formula & symmetry & system & functional & peak n-type ZT at 300 K with the calculated lattice thermal conductivity \\
\hline
GaInCuAgTe$_4$ & I$\bar{4}$ & - & derived from AMSET without the carriers' screening of phonons (r2SCAN's bands fitted to HSE06's, with spin-orbit coupling), and from the phonons' Boltzmann equation (r2SCAN+rVV10) & 0.05 \\
PbIn$_3$Ni$_4$TiZr$_3$Li$_3$ & R3m & temperature: 300, bands: hse06, carriers: electrons, doping: 19 & derived from AMSET without the carriers' screening of phonons (r2SCAN's bands fitted to HSE06's, with spin-orbit coupling), and from the phonons' Boltzmann equation (r2SCAN) & 0.19 \\
InTlSe$_2$ & R$\bar{3}$m & - & derived from AMSET without the carriers' screening of phonons (r2SCAN's bands fitted to HSE06's, with spin-orbit coupling), and from the phonons' Boltzmann equation (r2SCAN+rVV10) & 0.20 \\
In$_6$Cd$_4$Sb$_{12}$Te & I$\bar{4}$3m & temperature: 300 & derived from AMSET without the carriers' screening of phonons (r2SCAN's bands fitted to HSE06's, with spin-orbit coupling), and from the phonons' Boltzmann equation (r2SCAN) & 0.20 \\